Computed values

According to ωB97M-V//PBE0-D3(BJ), the gas-phase reaction LaCp2(hmds) → LaCp2 + hmds (hmds: bis(trimethylsilyl)amido) (remark: not checked against measurements) has a bond dissociation enthalpy at 298 K of 481.1 kJ/mol, a Gibbs energy of reaction at 298 K and 1 bar of 418 kJ/mol, a Gibbs energy of reaction at 500 K and 1 bar of 372 kJ/mol and a Gibbs energy of reaction at 700 K and 1 bar of 326 kJ/mol.
According to CCSD(T)//PBE0-D3(BJ), the gas-phase reaction Ge(SiH3)Cl3 → GeCl3 + SiH3 has a bond dissociation enthalpy at 298 K of 301.1 kJ/mol.
According to PBE0-D3(BJ), the gas-phase reaction Ti(NMe2)4(NH3) → Ti(NMe2)4 + NH3 (remark: not checked against measurements; a ligand is only loosely held) has a bond dissociation enthalpy at 298 K of 13.7 kJ/mol and a reaction entropy at 298 K and 1 bar of 117 J/(mol K).
At the r2SCAN-D4//PBE0-D3(BJ) level, the gas-phase reaction Ru(dmp)2 → Ru(dmp) + dmp (dmp: 3-dimethylaminopropyl) (remark: not checked against measurements; a ground state's spin is unsure) shows a bond dissociation enthalpy at 298 K of 375.0 kJ/mol.
At the ωB97M(2)//PBE0-D3(BJ) level, the gas-phase reaction YCl2(NEt2) → YCl2 + NEt2 (remark: not checked against measurements) shows a bond dissociation enthalpy at 298 K of 368.2 kJ/mol.
At the CCSD(T)//PBE0-D3(BJ) level, the gas-phase reaction Ge(iBu)Cl3 → GeCl3 + iBu shows a bond dissociation enthalpy at 298 K of 333.0 kJ/mol.
According to PBE0-D3(BJ), the gas-phase reaction GaBr3(PH3) → GaBr3 + PH3 (remark: this method missed its lab check) has a bond dissociation enthalpy at 298 K of 67.8 kJ/mol and a reaction entropy at 298 K and 1 bar of 138 J/(mol K).
According to ωB97M(2)//PBE0-D3(BJ), the gas-phase reaction Ru(hfac)3 → Ru(hfac)2 + hfac (hfac: hexafluoroacetylacetonato) (remark: not checked against measurements) has a bond dissociation enthalpy at 298 K of 359.9 kJ/mol.
According to CCSD(T)//PBE0-D3(BJ), the gas-phase reaction Ga(SiH3)Cl2 → GaCl2 + SiH3 (remark: not checked against measurements) has a bond dissociation enthalpy at 298 K of 291.0 kJ/mol.
At the ωB97M-V//PBE0-D3(BJ) level, the gas-phase reaction NbCl4(NMe2) → NbCl4 + NMe2 (remark: not checked against measurements) shows a bond dissociation enthalpy at 298 K of 229.6 kJ/mol, a Gibbs energy of reaction at 298 K and 1 bar of 174 kJ/mol, a Gibbs energy of reaction at 500 K and 1 bar of 136 kJ/mol and a Gibbs energy of reaction at 700 K and 1 bar of 100 kJ/mol.
At the ωB97M-V//PBE0-D3(BJ) level, the gas-phase reaction MoO2Cl2 → MoOCl2 + O (remark: not checked against measurements; unsure, as CCSD(T) disagrees) shows a bond dissociation enthalpy at 298 K of 561.7 kJ/mol, a Gibbs energy of reaction at 298 K and 1 bar of 514 kJ/mol, a Gibbs energy of reaction at 500 K and 1 bar of 482 kJ/mol and a Gibbs energy of reaction at 700 K and 1 bar of 450 kJ/mol.
According to r2SCAN-D4//PBE0-D3(BJ), the gas-phase reaction SiH4 → SiH3 + H has a bond dissociation enthalpy at 298 K of 366.0 kJ/mol.
According to PBE0-D3(BJ), the gas-phase reaction Al(NH2)2(NMe2) → Al(NH2)(NMe2) + NH2 (remark: not checked against measurements) has a bond dissociation enthalpy at 298 K of 426.8 kJ/mol and a reaction entropy at 298 K and 1 bar of 160 J/(mol K).
At the PBE0-D3(BJ) level, the gas-phase reaction Sn(NMe2)3(OH) → Sn(NMe2)3 + OH (remark: not checked against measurements) shows a bond dissociation enthalpy at 298 K of 338.9 kJ/mol and a reaction entropy at 298 K and 1 bar of 139 J/(mol K).
At the ωB97M-V//PBE0-D3(BJ) level, the gas-phase reaction Sn(iPrCp)2 → Sn(iPrCp) + iPrCp (remark: not checked against measurements) shows a bond dissociation enthalpy at 298 K of 266.7 kJ/mol, a Gibbs energy of reaction at 298 K and 1 bar of 200 kJ/mol, a Gibbs energy of reaction at 500 K and 1 bar of 153 kJ/mol and a Gibbs energy of reaction at 700 K and 1 bar of 107 kJ/mol.
According to r2SCAN-D4//PBE0-D3(BJ), the gas-phase reaction Zn(iPr-amd)2 → Zn(iPr-amd) + iPr-amd (iPr-amd: N,N'-diisopropylacetamidinato) (remark: not checked against measurements) has a bond dissociation enthalpy at 298 K of 355.1 kJ/mol.
According to ωB97M-V//PBE0-D3(BJ), the gas-phase reaction SiCl3(NEtMe) → SiCl3 + NEtMe (remark: not checked against measurements) has a bond dissociation enthalpy at 298 K of 409.9 kJ/mol, a Gibbs energy of reaction at 298 K and 1 bar of 353 kJ/mol, a Gibbs energy of reaction at 500 K and 1 bar of 314 kJ/mol and a Gibbs energy of reaction at 700 K and 1 bar of 275 kJ/mol.
At the ωB97M-V//PBE0-D3(BJ) level, the gas-phase reaction Si(vinyl)(OMe)3 → Si(OMe)3 + vinyl (remark: not checked against measurements) shows a bond dissociation enthalpy at 298 K of 445.7 kJ/mol, a Gibbs energy of reaction at 298 K and 1 bar of 391 kJ/mol, a Gibbs energy of reaction at 500 K and 1 bar of 354 kJ/mol and a Gibbs energy of reaction at 700 K and 1 bar of 317 kJ/mol.
At the ωB97M-V//PBE0-D3(BJ) level, the gas-phase reaction NbOF3 → NbOF2 + F (remark: not checked against measurements) shows a bond dissociation enthalpy at 298 K of 600.9 kJ/mol, a Gibbs energy of reaction at 298 K and 1 bar of 555 kJ/mol, a Gibbs energy of reaction at 500 K and 1 bar of 524 kJ/mol and a Gibbs energy of reaction at 700 K and 1 bar of 493 kJ/mol.
At the ωB97M-V//PBE0-D3(BJ) level, the gas-phase reaction ZnEt2(C2H4) → ZnEt2 + C2H4 (remark: not checked against measurements; a ligand is only loosely held) shows a bond dissociation enthalpy at 298 K of 12.9 kJ/mol, a Gibbs energy of reaction at 298 K and 1 bar of -26 kJ/mol, a Gibbs energy of reaction at 500 K and 1 bar of -55 kJ/mol and a Gibbs energy of reaction at 700 K and 1 bar of -84 kJ/mol.
According to ωB97M(2)//PBE0-D3(BJ), the gas-phase reaction InMe2(NMe2) → InMe2 + NMe2 (remark: not checked against measurements) has a bond dissociation enthalpy at 298 K of 273.2 kJ/mol.
At the ωB97M-V//PBE0-D3(BJ) level, the gas-phase reaction Bi(NCO)3 → Bi(NCO)2 + NCO (remark: not checked against measurements) shows a bond dissociation enthalpy at 298 K of 288.9 kJ/mol, a Gibbs energy of reaction at 298 K and 1 bar of 237 kJ/mol, a Gibbs energy of reaction at 500 K and 1 bar of 201 kJ/mol and a Gibbs energy of reaction at 700 K and 1 bar of 164 kJ/mol.
At the ωB97M-V//PBE0-D3(BJ) level, the gas-phase reaction Mo(NH2)4 → Mo(NH2)3 + NH2 (remark: not checked against measurements) shows a bond dissociation enthalpy at 298 K of 296.9 kJ/mol, a Gibbs energy of reaction at 298 K and 1 bar of 242 kJ/mol, a Gibbs energy of reaction at 500 K and 1 bar of 204 kJ/mol and a Gibbs energy of reaction at 700 K and 1 bar of 166 kJ/mol.
According to ωB97M-V//PBE0-D3(BJ), the gas-phase reaction InH3(AsH3) → InH3 + AsH3 (remark: this method missed its lab check) has a bond dissociation enthalpy at 298 K of 30.4 kJ/mol, a Gibbs energy of reaction at 298 K and 1 bar of -3 kJ/mol, a Gibbs energy of reaction at 500 K and 1 bar of -27 kJ/mol and a Gibbs energy of reaction at 700 K and 1 bar of -49 kJ/mol.